Computed values

We ran r2SCAN on the (11-20) surface of LaRhGa (P63/mmc) (6.5 Å film) (remark: doubtful: the cell's symmetry or starting geometry may have kept it from a lower structure) and found that its surface energy per unit area is 1.30 J/m^2.
We ran optPBE-vdW on the (001) facet of monoclinic K2OsBr6 (potassium hexabromoosmate) (C2/m, monoclinic) (11.9 Å film) and found that its electron work function is 5.29 eV.
We ran PBEsol on a neutral Mg vacancy (12-fold site) in SrMg8Zn4 (C2/m) (26-atom cell, from the pure elements) and found that its defect formation enthalpy ΔHf is 1.04 eV.
When monoclinic FeCo6Ga3 (P21/m, monoclinic) is calculated with HSE06, the calculated Eg is 0.00 eV.
We ran optPBE-vdW on Pb substituting for Sn (site 3 of 4) in Sn4Ge11Si (P3m1) (1 in 12) and found that its electronic density of states near the Fermi level (within about 0.4 eV) is 0.156 states/eV per atom.
When molybdenum replacing manganese (MoMn) (site 1 of 2) in hexagonal WMn2 (P63/mmc, hexagonal) (1 in 24) is calculated with r2SCAN, the electronic density of states near the Fermi level (within about 0.4 eV) is 1.226 states/eV per atom.
When undoped Cu2ZnGeS4 (stannite, I-42m) is measured, the band gap is 2.25 eV (300 K, direct). When vanadium replacing copper in stannite copper zinc germanium sulfide (1 in 10) is calculated with HSE06 (remark: doubtful: the moment doesn't fit the electron count, so bands are partly filled on this k-mesh), the calculated largest spacing between adjacent energy levels near the Fermi level is 0.944 eV, the calculated HOMO-LUMO gap is 0.000 eV, the total magnetic moment per cell is 1.25 μB and the maximum local spin moment is 1.244 μB.
We ran vdW-DF-C09 on hexagonal RuB (ruthenium monoboride) (P63/mmc, hexagonal) and found that its electronic density of states near the Fermi level (within about 0.2 eV) is 0.256 states/eV per atom and its ⟨vF⟩ is 6.658 10⁵ m/s.
When cubic Ta3Ga2N (P4132, cubic) is calculated with PBEsol, the average volume per atom is 14.0 Å3/atom.
When Ta2IrAl3 (P63/mmc) is calculated with PBEsol, the formation energy is -0.56 eV atom⁻¹.
When scandium replacing titanium (ScTi) (6-fold site) in cubic Ti2Co (Fd-3m, cubic) (1 in 16) is calculated with PBEsol, the electronic density of states near the Fermi level (within about 0.4 eV) is 1.179 states/eV per atom.
We ran PBEsol on the (110) surface of MgPdAu6 (Fmmm) (4.7 Å film) and found that its electronic density of states near the Fermi level (within about 0.2 eV) is 0.308 states/eV per atom.